Relaxed structures from a DFT study of these cases:
- a 2-atom Nb cluster on hydroxylated α-Al2O3(0001), with 15.3 bridging OH per nm²
- a single Nb adatom on hydroxylated α-Al2O3(0001), with 15.3 bridging OH per nm²
- a 3-atom Nb cluster on hydroxylated α-Al2O3(0001), with 15.3 bridging OH per nm²
- a 4-atom Nb cluster on hydroxylated α-Al2O3(0001), with 15.3 bridging OH per nm²
- a 5-atom Nb cluster on hydroxylated α-Al2O3(0001), with 15.3 bridging OH per nm²
- a 6-atom Nb cluster on hydroxylated α-Al2O3(0001), with 15.3 bridging OH per nm²

They can include metastable forms and reference structures, such as a clean host or a free molecule. Learned potentials proposed many of the starting structures, and made any amorphous part.

A slab (Al49H21Nb2O84), relaxed in r2SCAN+rVV10 with the first 35 atoms held:
156
Lattice="12.5758 0 0 -6.2879 10.891 0 0 0 26" pbc="T T F"
Al 0.001 0 2
Al 8.085 1.556 2
Al 3.594 3.112 2
Al -0.897 4.668 2
Al 7.187 6.224 2
Al 2.696 7.78 2
Al -1.796 9.336 2
O 11.002 0.59 2.137
O 1.299 1.069 2.137
O 3.871 1.453 2.137
O 6.511 2.146 2.137
O 9.383 2.625 2.137
O -0.621 3.009 2.137
O 2.019 3.702 2.137
O 4.892 4.181 2.137
O 7.464 4.565 2.137
O -2.472 5.258 2.137
O 0.401 5.737 2.137
O 2.972 6.121 2.137
O 5.612 6.814 2.137
O -4.091 7.293 2.137
O -1.519 7.677 2.137
O 1.121 8.369 2.137
O 3.994 8.848 2.137
O 6.565 9.233 2.137
O -3.37 9.925 2.137
O -0.498 10.404 2.137
O 2.074 10.788 2.137
Al 5.39 1.038 3.002
Al 0.899 2.594 3.002
Al 8.984 4.149 3.002
Al 4.492 5.705 3.002
Al 0.001 7.261 3.002
Al -4.49 8.817 3.002
Al 3.594 10.373 3.002
Al 2.696 0.519 3.282
Al 10.78 2.073 3.282
Al 6.288 3.63 3.283
Al 1.799 5.187 3.281
Al -2.695 6.744 3.281
Al 5.389 8.299 3.281
Al 0.899 9.854 3.282
O 4.277 0.066 4.278
O 6.79 0.56 4.278
O 9.597 0.935 4.279
O -0.217 1.623 4.281
O 2.297 2.116 4.278
O 5.107 2.489 4.279
O 7.869 3.179 4.284
O 10.381 3.676 4.285
O 0.616 4.046 4.278
O 3.378 4.731 4.281
O 5.893 5.224 4.278
O 8.7 5.6 4.284
O -1.118 6.285 4.283
O 1.397 6.78 4.279
O 4.207 7.155 4.277
O 6.97 7.845 4.277
O -3.092 8.337 4.277
O -0.285 8.71 4.277
O 2.479 9.4 4.279
O 4.991 9.895 4.276
O -4.777 10.269 4.276
Al -0.892 4.667 5.14
Al 7.184 6.225 5.144
Al 8.084 1.554 5.155
Al 3.598 3.108 5.155
Al 2.697 7.777 5.153
Al -1.796 9.336 5.151
Al 6.287 10.889 5.152
Al 5.389 1.037 5.616
Al 0.902 2.591 5.611
Al 8.978 4.151 5.616
Al 4.487 5.701 5.613
Al 0.001 7.266 5.611
Al -4.495 8.825 5.61
Al 3.587 10.369 5.612
O 8.361 0.121 6.465
O 11.185 0.475 6.463
O 1.11 0.963 6.465
O 3.869 1.679 6.462
O 6.696 2.034 6.471
O 9.198 2.523 6.469
O -0.628 3.235 6.456
O 2.203 3.592 6.465
O 4.709 4.075 6.47
O 7.471 4.787 6.484
O -2.305 5.154 6.51
O 0.207 5.631 6.47
O 2.968 6.343 6.462
O 5.795 6.697 6.458
O 8.292 7.183 6.458
O -1.519 7.893 6.456
O 1.308 8.256 6.465
O 3.808 8.74 6.463
O 6.561 9.456 6.459
O -3.182 9.818 6.453
O -0.68 10.295 6.465
Al 2.697 0.517 7.39
Al 10.776 2.062 7.368
Al 6.286 3.623 7.406
Al 1.808 5.187 7.395
Al -2.712 6.779 7.37
Al 5.388 8.295 7.387
Al 0.903 9.847 7.402
Al 12.555 0.016 7.727
Al 8.061 1.566 7.729
Al 3.571 3.13 7.728
Al -0.898 4.673 7.695
Al 7.153 6.232 7.706
Al 2.675 7.798 7.727
Al -1.81 9.368 7.726
O 6.931 0.437 8.602
O 9.611 1.109 8.562
O -0.424 1.55 8.613
O 2.433 2.003 8.598
H 0.35 2.14 8.633
O 5.109 2.655 8.573
O 7.655 3.082 8.637
O -2.023 3.564 8.636
O 0.626 4.212 8.563
O 3.168 4.652 8.625
O 6.044 5.111 8.611
O -1.301 6.207 8.65
O 1.534 6.67 8.595
O 4.217 7.318 8.561
O 6.765 7.763 8.604
O -2.947 8.24 8.556
H 7.504 8.396 8.624
O -0.276 8.863 8.557
O 2.275 9.317 8.625
O 5.138 9.778 8.604
O -4.767 10.432 8.556
O -2.223 10.884 8.618
H 4.812 0.614 8.658
H 8.409 3.686 8.699
H 3.917 5.271 8.661
O 8.691 5.858 8.701
H -0.575 6.863 8.684
H 3.029 9.929 8.656
H -1.554 3.171 9.383
H 7.258 0.167 9.463
H 9.776 1.325 9.48
H 2.776 1.728 9.452
H 5.276 2.89 9.486
H 0.822 4.403 9.481
H 6.409 4.876 9.468
H 1.85 6.425 9.468
H 8.513 6.468 9.461
H 4.395 7.531 9.476
H -2.69 7.991 9.474
H -0.143 9.018 9.494
H 5.494 9.508 9.453
H -4.564 10.586 9.479
Nb -2.3 5.61 10.613
Nb -2.734 7.162 12.001

A slab (Al49H21Nb2O84), relaxed in r2SCAN+rVV10 with the first 35 atoms held:
156
Lattice="12.5758 0 0 -6.2879 10.891 0 0 0 26" pbc="T T F"
Al 0.001 0 2
Al 8.085 1.556 2
Al 3.594 3.112 2
Al -0.897 4.668 2
Al 7.187 6.224 2
Al 2.696 7.78 2
Al -1.796 9.336 2
O 11.002 0.59 2.137
O 1.299 1.069 2.137
O 3.871 1.453 2.137
O 6.511 2.146 2.137
O 9.383 2.625 2.137
O -0.621 3.009 2.137
O 2.019 3.702 2.137
O 4.892 4.181 2.137
O 7.464 4.565 2.137
O -2.472 5.258 2.137
O 0.401 5.737 2.137
O 2.972 6.121 2.137
O 5.612 6.814 2.137
O -4.091 7.293 2.137
O -1.519 7.677 2.137
O 1.121 8.369 2.137
O 3.994 8.848 2.137
O 6.565 9.233 2.137
O -3.37 9.925 2.137
O -0.498 10.404 2.137
O 2.074 10.788 2.137
Al 5.39 1.038 3.002
Al 0.899 2.594 3.002
Al 8.984 4.149 3.002
Al 4.492 5.705 3.002
Al 0.001 7.261 3.002
Al -4.49 8.817 3.002
Al 3.594 10.373 3.002
Al 2.696 0.519 3.281
Al 10.779 2.073 3.281
Al 6.288 3.63 3.281
Al 1.799 5.187 3.28
Al -2.695 6.744 3.279
Al 5.389 8.299 3.28
Al 0.899 9.854 3.281
O 4.277 0.067 4.278
O 6.789 0.559 4.279
O 9.597 0.935 4.279
O -0.217 1.624 4.282
O 2.297 2.115 4.278
O 5.108 2.489 4.279
O 7.869 3.179 4.285
O 10.381 3.676 4.285
O 0.616 4.046 4.279
O 3.378 4.732 4.281
O 5.893 5.224 4.277
O 8.701 5.599 4.284
O -1.118 6.286 4.283
O 1.397 6.78 4.28
O 4.207 7.154 4.277
O 6.969 7.846 4.278
O -3.093 8.337 4.276
O -0.284 8.711 4.277
O 2.478 9.4 4.28
O 4.991 9.894 4.276
O -4.777 10.269 4.276
Al -0.893 4.668 5.141
Al 7.183 6.225 5.143
Al 8.084 1.553 5.154
Al 3.597 3.109 5.154
Al 2.697 7.777 5.154
Al -1.796 9.336 5.151
Al 6.287 10.889 5.152
Al 5.389 1.037 5.616
Al 0.902 2.591 5.612
Al 8.978 4.151 5.617
Al 4.487 5.701 5.613
Al 0.002 7.266 5.611
Al -4.495 8.826 5.61
Al 3.588 10.369 5.613
O 8.36 0.12 6.465
O 11.185 0.475 6.462
O 1.11 0.963 6.466
O 3.867 1.678 6.462
O 6.696 2.034 6.471
O 9.199 2.522 6.469
O -0.629 3.235 6.457
O 2.203 3.592 6.465
O 4.709 4.075 6.47
O 7.469 4.786 6.481
O -2.304 5.154 6.509
O 0.207 5.632 6.472
O 2.968 6.342 6.462
O 5.796 6.697 6.457
O 8.292 7.182 6.456
O -1.519 7.893 6.457
O 1.308 8.257 6.465
O 3.809 8.74 6.464
O 6.56 9.455 6.458
O -3.181 9.82 6.451
O -0.679 10.295 6.465
Al 2.697 0.517 7.392
Al 10.777 2.062 7.372
Al 6.287 3.623 7.407
Al 1.809 5.187 7.396
Al -2.713 6.779 7.37
Al 5.39 8.295 7.388
Al 0.903 9.847 7.403
Al 12.555 0.015 7.728
Al 8.062 1.566 7.73
Al 3.572 3.13 7.729
Al -0.898 4.674 7.7
Al 7.154 6.231 7.706
Al 2.676 7.798 7.728
Al -1.81 9.368 7.726
O 6.932 0.438 8.605
O 9.612 1.11 8.564
O -0.424 1.55 8.615
O 2.433 2.005 8.601
H 0.35 2.14 8.633
O 5.11 2.655 8.575
O 7.655 3.082 8.639
O -2.024 3.566 8.64
O 0.627 4.211 8.563
O 3.169 4.652 8.627
O 6.044 5.111 8.612
O 1.536 6.671 8.598
O 4.218 7.317 8.562
O 6.767 7.762 8.604
O -2.948 8.24 8.555
H 7.509 8.391 8.623
O -0.277 8.864 8.56
O 2.276 9.318 8.626
O 5.139 9.778 8.606
O -4.766 10.434 8.557
O -2.222 10.884 8.62
H 4.813 0.614 8.659
H 8.408 3.688 8.7
H 3.918 5.271 8.661
O 8.694 5.849 8.692
O -1.302 6.208 8.658
H -0.576 6.865 8.688
H 3.03 9.93 8.656
H -1.556 3.178 9.39
H 7.265 0.167 9.464
H 9.779 1.323 9.482
H 2.777 1.727 9.453
H 5.279 2.888 9.487
H 0.828 4.392 9.481
H 6.41 4.878 9.47
H 1.858 6.424 9.468
H 8.515 6.444 9.47
H 4.4 7.527 9.477
H -2.693 7.988 9.474
H -0.147 9.03 9.495
H 5.497 9.508 9.455
H -4.56 10.577 9.481
Nb -2.317 5.614 10.621
Nb -2.895 7.162 11.964

A slab (Al49H21Nb2O84), relaxed in r2SCAN+rVV10 with the first 35 atoms held:
156
Lattice="12.5758 0 0 -6.2879 10.891 0 0 0 26" pbc="T T F"
Al 0.001 0 2
Al 8.085 1.556 2
Al 3.594 3.112 2
Al -0.897 4.668 2
Al 7.187 6.224 2
Al 2.696 7.78 2
Al -1.796 9.336 2
O 11.002 0.59 2.137
O 1.299 1.069 2.137
O 3.871 1.453 2.137
O 6.511 2.146 2.137
O 9.383 2.625 2.137
O -0.621 3.009 2.137
O 2.019 3.702 2.137
O 4.892 4.181 2.137
O 7.464 4.565 2.137
O -2.472 5.258 2.137
O 0.401 5.737 2.137
O 2.972 6.121 2.137
O 5.612 6.814 2.137
O -4.091 7.293 2.137
O -1.519 7.677 2.137
O 1.121 8.369 2.137
O 3.994 8.848 2.137
O 6.565 9.233 2.137
O -3.37 9.925 2.137
O -0.498 10.404 2.137
O 2.074 10.788 2.137
Al 5.39 1.038 3.002
Al 0.899 2.594 3.002
Al 8.984 4.149 3.002
Al 4.492 5.705 3.002
Al 0.001 7.261 3.002
Al -4.49 8.817 3.002
Al 3.594 10.373 3.002
Al 2.695 0.52 3.28
Al 10.781 2.074 3.282
Al 6.29 3.631 3.282
Al 1.798 5.188 3.282
Al -2.694 6.742 3.279
Al 5.39 8.299 3.281
Al 0.898 9.854 3.281
O 4.274 0.07 4.278
O 6.789 0.557 4.28
O 9.597 0.932 4.282
O -0.214 1.621 4.281
O 2.3 2.119 4.281
O 5.108 2.49 4.279
O 7.874 3.173 4.285
O 10.385 3.667 4.282
O 0.617 4.045 4.28
O 3.379 4.737 4.282
O 5.892 5.229 4.277
O 8.704 5.597 4.28
O -1.116 6.287 4.28
O 1.397 6.782 4.279
O 4.208 7.16 4.282
O 6.969 7.843 4.277
O -3.095 8.339 4.273
O -0.289 8.711 4.278
O 2.478 9.402 4.28
O 4.991 9.894 4.277
O -4.779 10.269 4.276
Al 7.19 6.22 5.147
Al -1.801 9.336 5.145
Al 12.573 0 5.152
Al 8.085 1.55 5.155
Al 3.599 3.119 5.153
Al -0.894 4.667 5.151
Al 2.692 7.779 5.154
Al 5.389 1.042 5.611
Al 0.91 2.596 5.611
Al 8.988 4.137 5.617
Al 4.493 5.714 5.617
Al -0.008 7.264 5.612
Al -4.498 8.819 5.601
Al 3.589 10.372 5.611
O 8.36 0.114 6.479
O 11.189 0.466 6.471
O 1.121 0.962 6.467
O 3.872 1.694 6.467
O 6.702 2.033 6.465
O 9.214 2.505 6.484
O -0.612 3.217 6.465
O 2.207 3.603 6.475
O 4.72 4.081 6.463
O 7.465 4.779 6.459
O -2.275 5.13 6.475
O 0.207 5.634 6.471
O 2.978 6.36 6.467
O 5.798 6.702 6.479
O 8.293 7.186 6.451
O -1.544 7.889 6.462
O 1.301 8.265 6.456
O 3.804 8.753 6.475
O 6.563 9.445 6.457
O -3.189 9.824 6.451
O -0.695 10.293 6.453
Al 2.711 0.544 7.38
Al 10.811 2.052 7.386
Al 6.301 3.62 7.401
Al 1.806 5.221 7.406
Al -2.711 6.723 7.367
Al 5.383 8.298 7.404
Al 0.864 9.842 7.398
Al 8.073 1.562 7.726
Al 3.591 3.166 7.722
Al -0.886 4.648 7.722
Al 7.18 6.214 7.717
Al 2.675 7.821 7.728
Al -1.832 9.368 7.712
Al -6.258 10.851 7.725
H -0.514 6.834 8.539
H -3.912 8.574 8.52
O -0.319 8.883 8.533
O -4.701 10.455 8.541
O 4.07 0.019 8.599
O 6.911 0.453 8.577
H 4.844 0.607 8.638
O 9.62 1.038 8.613
O -0.419 1.478 8.623
O 2.405 2.069 8.618
O 5.112 2.663 8.575
O 7.683 3.079 8.629
O -2.005 3.526 8.623
O 0.644 4.348 8.624
O 3.186 4.682 8.611
O 6.066 5.099 8.626
O 8.728 5.773 8.55
O -1.286 6.233 8.618
O 1.518 6.716 8.57
O 4.2 7.368 8.614
O 6.824 7.78 8.557
O -2.99 8.251 8.618
O 2.21 9.318 8.643
H 0.408 1.975 8.659
H 8.415 3.717 8.678
H 3.922 5.309 8.69
O 5.242 9.742 8.66
H 2.781 10.09 8.714
H 4.441 10.255 8.805
H 1.064 3.57 8.996
H 7.101 0.192 9.48
H 9.729 1.417 9.49
H 2.758 1.754 9.457
H 5.269 2.917 9.484
H -1.632 3.309 9.484
H 6.457 4.831 9.462
H 8.894 6.111 9.476
H 1.722 6.398 9.453
H 4.276 7.779 9.478
H 6.612 7.828 9.492
H -0.196 8.813 9.488
H -4.562 10.502 9.491
Nb -1.653 6.295 10.877
Nb -2.778 8.078 10.873

A slab (Al49H21Nb2O84), relaxed in r2SCAN+rVV10 with the first 35 atoms held:
156
Lattice="12.5758 0 0 -6.2879 10.891 0 0 0 26" pbc="T T F"
Al 0.001 0 2
Al 8.085 1.556 2
Al 3.594 3.112 2
Al -0.897 4.668 2
Al 7.187 6.224 2
Al 2.696 7.78 2
Al -1.796 9.336 2
O 11.002 0.59 2.137
O 1.299 1.069 2.137
O 3.871 1.453 2.137
O 6.511 2.146 2.137
O 9.383 2.625 2.137
O -0.621 3.009 2.137
O 2.019 3.702 2.137
O 4.892 4.181 2.137
O 7.464 4.565 2.137
O -2.472 5.258 2.137
O 0.401 5.737 2.137
O 2.972 6.121 2.137
O 5.612 6.814 2.137
O -4.091 7.293 2.137
O -1.519 7.677 2.137
O 1.121 8.369 2.137
O 3.994 8.848 2.137
O 6.565 9.233 2.137
O -3.37 9.925 2.137
O -0.498 10.404 2.137
O 2.074 10.788 2.137
Al 5.39 1.038 3.002
Al 0.899 2.594 3.002
Al 8.984 4.149 3.002
Al 4.492 5.705 3.002
Al 0.001 7.261 3.002
Al -4.49 8.817 3.002
Al 3.594 10.373 3.002
Al 2.695 0.52 3.282
Al 10.779 2.072 3.282
Al 6.288 3.629 3.282
Al 1.8 5.186 3.281
Al -2.695 6.745 3.278
Al 5.39 8.299 3.281
Al 0.9 9.854 3.281
O 4.277 0.067 4.278
O 6.789 0.558 4.279
O 9.596 0.934 4.28
O -0.219 1.625 4.284
O 2.295 2.116 4.278
O 5.107 2.488 4.28
O 7.869 3.177 4.283
O 10.379 3.673 4.284
O 0.612 4.045 4.279
O 3.379 4.731 4.281
O 5.894 5.223 4.28
O 8.698 5.598 4.281
O -1.114 6.289 4.277
O 1.401 6.78 4.278
O 4.211 7.153 4.279
O 6.97 7.846 4.277
O -3.091 8.338 4.277
O -0.282 8.712 4.276
O 2.482 9.399 4.28
O 4.992 9.895 4.278
O -4.778 10.27 4.278
Al -0.896 4.671 5.137
Al 7.184 6.225 5.146
Al 12.574 0 5.158
Al 8.084 1.552 5.154
Al 3.594 3.108 5.156
Al 2.703 7.776 5.154
Al -1.794 9.339 5.152
Al 5.384 1.036 5.617
Al 0.894 2.593 5.615
Al 8.978 4.145 5.608
Al 4.492 5.699 5.617
Al 0.011 7.266 5.6
Al -4.496 8.828 5.609
Al 3.592 10.366 5.615
O -1.508 7.902 6.45
O 8.358 0.11 6.465
O 11.18 0.477 6.47
O 1.104 0.966 6.468
O 3.864 1.677 6.462
O 6.692 2.028 6.474
O 9.186 2.518 6.475
O -0.64 3.239 6.467
O 2.198 3.592 6.467
O 4.709 4.072 6.472
O 7.473 4.772 6.486
O -2.293 5.173 6.477
O 0.213 5.632 6.463
O 2.974 6.34 6.464
O 5.806 6.694 6.463
O 8.294 7.181 6.452
O 1.314 8.253 6.459
O 3.817 8.736 6.468
O 6.563 9.457 6.465
O -3.183 9.82 6.455
O -0.683 10.294 6.466
Al -2.693 6.803 7.343
Al 2.691 0.521 7.395
Al 10.764 2.068 7.395
Al 6.284 3.615 7.414
Al 1.809 5.183 7.402
Al 5.406 8.292 7.397
Al 0.899 9.828 7.396
Al 12.549 0.031 7.735
Al 8.045 1.529 7.724
Al 3.566 3.131 7.73
Al -0.893 4.683 7.689
Al 7.175 6.224 7.713
Al 2.691 7.791 7.727
Al -1.819 9.371 7.735
H 9.165 4.919 8.503
O -2.967 8.229 8.542
O 6.918 0.401 8.597
O 9.599 1.115 8.573
O -0.455 1.563 8.618
O 2.428 2.006 8.598
O 5.099 2.65 8.573
O 10.447 3.637 8.568
O 0.611 4.209 8.57
O 3.165 4.652 8.625
O 6.065 5.103 8.607
O 8.758 5.8 8.627
O -1.256 6.238 8.636
O 1.532 6.673 8.575
H -0.497 6.858 8.555
O 4.233 7.312 8.565
O 6.8 7.745 8.617
H 7.549 8.366 8.631
O -0.283 8.853 8.558
O 2.276 9.304 8.626
O 5.149 9.771 8.613
O -4.773 10.444 8.565
O -2.228 10.884 8.626
H 4.806 0.614 8.663
H 0.292 2.183 8.673
O 7.6 3 8.682
H 3.906 5.278 8.663
H 3.027 9.919 8.66
H 8.402 3.476 8.904
H 7.252 0.15 9.461
H 9.802 1.29 9.492
H 2.767 1.744 9.457
H 5.282 2.876 9.486
H -1.945 3.528 9.515
H 0.761 4.427 9.494
H 6.364 4.924 9.507
H 1.748 6.455 9.486
H 4.398 7.52 9.484
H -2.759 7.931 9.462
H -0.13 9.041 9.485
H 5.513 9.507 9.461
H -4.572 10.617 9.484
Nb 8.946 6.013 10.888
Nb -1.528 6.134 10.895

A slab (Al49H21Nb2O84, net moment 2 μB), relaxed in r2SCAN+rVV10 with the first 35 atoms held:
156
Lattice="12.5758 0 0 -6.2879 10.891 0 0 0 26" pbc="T T F"
Al 0.001 0 2
Al 8.085 1.556 2
Al 3.594 3.112 2
Al -0.897 4.668 2
Al 7.187 6.224 2
Al 2.696 7.78 2
Al -1.796 9.336 2
O 11.002 0.59 2.137
O 1.299 1.069 2.137
O 3.871 1.453 2.137
O 6.511 2.146 2.137
O 9.383 2.625 2.137
O -0.621 3.009 2.137
O 2.019 3.702 2.137
O 4.892 4.181 2.137
O 7.464 4.565 2.137
O -2.472 5.258 2.137
O 0.401 5.737 2.137
O 2.972 6.121 2.137
O 5.612 6.814 2.137
O -4.091 7.293 2.137
O -1.519 7.677 2.137
O 1.121 8.369 2.137
O 3.994 8.848 2.137
O 6.565 9.233 2.137
O -3.37 9.925 2.137
O -0.498 10.404 2.137
O 2.074 10.788 2.137
Al 5.39 1.038 3.002
Al 0.899 2.594 3.002
Al 8.984 4.149 3.002
Al 4.492 5.705 3.002
Al 0.001 7.261 3.002
Al -4.49 8.817 3.002
Al 3.594 10.373 3.002
Al 2.698 0.52 3.281
Al 10.779 2.078 3.28
Al 6.288 3.631 3.28
Al 1.796 5.187 3.282
Al -2.693 6.742 3.282
Al 5.39 8.297 3.28
Al 0.898 9.853 3.282
O 4.276 0.064 4.28
O 6.79 0.557 4.275
O 9.6 0.931 4.282
O -0.22 1.62 4.282
O 2.296 2.115 4.277
O 5.105 2.488 4.276
O 7.868 3.179 4.276
O 10.382 3.671 4.277
O 0.614 4.043 4.279
O 3.377 4.734 4.28
O 5.89 5.228 4.275
O 8.699 5.601 4.277
O -1.112 6.289 4.281
O 1.4 6.781 4.279
O 4.207 7.16 4.282
O 6.969 7.847 4.284
O -3.092 8.339 4.278
O -0.282 8.711 4.279
O 2.482 9.401 4.284
O 4.993 9.897 4.283
O -4.776 10.266 4.279
Al 0.003 0.003 5.136
Al 8.082 1.558 5.143
Al 3.595 3.11 5.154
Al -0.897 4.668 5.159
Al 7.188 6.219 5.151
Al 2.692 7.776 5.155
Al -1.791 9.332 5.155
Al 5.386 1.035 5.611
Al 0.901 2.601 5.613
Al 8.981 4.155 5.612
Al 4.484 5.7 5.61
Al -0.001 7.258 5.618
Al -4.484 8.813 5.61
Al 3.587 10.378 5.615
O 8.361 0.118 6.473
O 11.175 0.473 6.506
O 1.116 0.959 6.456
O 3.869 1.678 6.46
O 6.693 2.033 6.455
O 9.192 2.515 6.454
O -0.622 3.227 6.462
O 2.207 3.593 6.466
O 4.707 4.074 6.464
O 7.459 4.789 6.459
O -2.284 5.146 6.462
O 0.218 5.627 6.472
O 2.976 6.35 6.47
O 5.795 6.696 6.463
O 8.296 7.185 6.467
O -1.522 7.9 6.463
O 1.309 8.258 6.469
O 3.814 8.756 6.477
O 6.555 9.454 6.469
O -3.187 9.815 6.464
O -0.683 10.297 6.465
Al 2.718 0.523 7.397
Al 10.767 2.102 7.377
Al 6.289 3.629 7.39
Al 1.801 5.184 7.407
Al -2.689 6.738 7.394
Al 5.388 8.277 7.35
Al 0.891 9.848 7.402
Al 0.025 0.012 7.685
Al 8.047 1.567 7.702
Al 3.575 3.134 7.729
Al -0.915 4.688 7.743
Al 7.168 6.237 7.728
Al 2.673 7.798 7.731
Al -1.82 9.352 7.729
O 6.936 0.445 8.606
O 9.585 1.157 8.643
O -0.406 1.529 8.612
O 2.435 2.007 8.592
O 5.119 2.656 8.559
O 7.664 3.095 8.604
O -2.047 3.554 8.583
H 8.413 3.715 8.631
O 0.627 4.202 8.567
O 3.177 4.655 8.627
O 6.034 5.118 8.604
O 8.706 5.768 8.561
O -1.327 6.213 8.626
O 1.55 6.668 8.607
O 4.233 7.373 8.57
O 6.77 7.79 8.606
O -2.961 8.226 8.596
H 7.563 8.358 8.611
O -0.283 8.875 8.57
O 2.254 9.31 8.633
O -4.745 10.443 8.561
O -2.211 10.879 8.621
H 4.833 0.597 8.657
H 0.319 2.178 8.701
H 3.937 5.259 8.663
H -0.579 6.832 8.665
H 2.974 9.95 8.708
O 5.23 9.829 8.758
H 5.802 9.294 9.335
H 7.294 0.22 9.469
H 9.477 1.694 9.469
H 2.733 1.765 9.472
H 5.3 2.848 9.479
H -1.837 3.295 9.503
H 0.772 4.359 9.501
H 6.382 4.847 9.457
H 8.911 5.917 9.484
H 1.878 6.401 9.469
H 4.377 7.613 9.486
H -2.63 7.964 9.457
H -0.108 9.111 9.482
H -4.597 10.675 9.48
Nb 11.144 0.588 10.493
Nb 10.873 1.752 12.136

A slab (Al49H21Nb2O84), relaxed in r2SCAN+rVV10 with the first 35 atoms held:
156
Lattice="12.5758 0 0 -6.2879 10.891 0 0 0 26" pbc="T T F"
Al 0.001 0 2
Al 8.085 1.556 2
Al 3.594 3.112 2
Al -0.897 4.668 2
Al 7.187 6.224 2
Al 2.696 7.78 2
Al -1.796 9.336 2
O 11.002 0.59 2.137
O 1.299 1.069 2.137
O 3.871 1.453 2.137
O 6.511 2.146 2.137
O 9.383 2.625 2.137
O -0.621 3.009 2.137
O 2.019 3.702 2.137
O 4.892 4.181 2.137
O 7.464 4.565 2.137
O -2.472 5.258 2.137
O 0.401 5.737 2.137
O 2.972 6.121 2.137
O 5.612 6.814 2.137
O -4.091 7.293 2.137
O -1.519 7.677 2.137
O 1.121 8.369 2.137
O 3.994 8.848 2.137
O 6.565 9.233 2.137
O -3.37 9.925 2.137
O -0.498 10.404 2.137
O 2.074 10.788 2.137
Al 5.39 1.038 3.002
Al 0.899 2.594 3.002
Al 8.984 4.149 3.002
Al 4.492 5.705 3.002
Al 0.001 7.261 3.002
Al -4.49 8.817 3.002
Al 3.594 10.373 3.002
Al 2.696 0.519 3.28
Al 10.78 2.073 3.281
Al 6.288 3.63 3.281
Al 1.799 5.187 3.28
Al -2.695 6.744 3.279
Al 5.389 8.299 3.28
Al 0.899 9.854 3.281
O 4.278 0.066 4.278
O 6.789 0.559 4.278
O 9.596 0.935 4.279
O -0.216 1.623 4.281
O 2.297 2.116 4.278
O 5.108 2.489 4.278
O 7.87 3.179 4.284
O 10.381 3.676 4.285
O 0.616 4.045 4.278
O 3.379 4.731 4.28
O 5.893 5.224 4.277
O 8.7 5.599 4.284
O -1.117 6.286 4.282
O 1.397 6.78 4.279
O 4.207 7.154 4.277
O 6.97 7.846 4.277
O -3.093 8.338 4.276
O -0.284 8.71 4.277
O 2.479 9.4 4.279
O 4.991 9.895 4.276
O -4.777 10.269 4.276
Al -0.892 4.668 5.141
Al 7.184 6.225 5.144
Al 8.084 1.554 5.155
Al 3.597 3.109 5.155
Al 2.697 7.777 5.154
Al -1.796 9.336 5.152
Al 6.287 10.889 5.152
Al 5.389 1.037 5.616
Al 0.902 2.591 5.61
Al 8.978 4.151 5.616
Al 4.487 5.701 5.612
Al 0.002 7.266 5.611
Al -4.495 8.825 5.609
Al 3.587 10.369 5.612
O 8.361 0.121 6.466
O 11.185 0.475 6.463
O 1.109 0.963 6.465
O 3.869 1.678 6.463
O 6.696 2.034 6.471
O 9.198 2.523 6.47
O -0.628 3.235 6.457
O 2.203 3.591 6.466
O 4.708 4.074 6.47
O 7.47 4.787 6.483
O -2.305 5.153 6.51
O 0.207 5.631 6.471
O 2.969 6.342 6.463
O 5.795 6.697 6.458
O 8.292 7.182 6.458
O -1.519 7.893 6.457
O 1.308 8.257 6.465
O 3.808 8.74 6.464
O 6.561 9.456 6.459
O -3.182 9.819 6.452
O -0.68 10.295 6.466
Al 2.697 0.517 7.391
Al 10.776 2.062 7.37
Al 6.287 3.623 7.407
Al 1.809 5.187 7.396
Al -2.711 6.779 7.37
Al 5.389 8.295 7.388
Al 0.903 9.847 7.403
Al 12.555 0.015 7.727
Al 8.061 1.566 7.73
Al 3.571 3.129 7.729
Al -0.898 4.673 7.698
Al 7.153 6.231 7.706
Al 2.676 7.798 7.728
Al -1.809 9.368 7.727
O 6.932 0.437 8.604
O 9.612 1.109 8.563
O -0.423 1.551 8.614
O 2.433 2.003 8.6
H 0.351 2.14 8.634
O 5.11 2.654 8.574
O 7.656 3.082 8.638
O -2.022 3.564 8.64
O 0.627 4.212 8.563
O 3.169 4.652 8.627
O 6.044 5.111 8.612
O 1.536 6.67 8.597
O 4.218 7.318 8.562
O 6.766 7.763 8.604
O -2.948 8.24 8.556
H 7.507 8.393 8.623
O -0.275 8.864 8.559
O 2.276 9.317 8.627
O 5.139 9.778 8.605
O -4.766 10.432 8.556
O -2.222 10.884 8.619
H 4.814 0.613 8.66
H 8.409 3.687 8.7
H 3.919 5.269 8.662
O 8.691 5.855 8.7
O -1.302 6.206 8.653
H -0.575 6.862 8.688
H 3.03 9.929 8.658
H -1.549 3.169 9.384
H 7.262 0.167 9.463
H 9.777 1.327 9.481
H 2.779 1.726 9.452
H 5.277 2.891 9.486
H 0.823 4.404 9.481
H 6.411 4.876 9.469
H 1.858 6.425 9.468
H 8.509 6.464 9.462
H 4.397 7.532 9.477
H -2.695 7.993 9.476
H -0.145 9.024 9.495
H 5.498 9.507 9.454
H -4.562 10.584 9.479
Nb -2.317 5.606 10.616
Nb -2.8 7.151 12.001
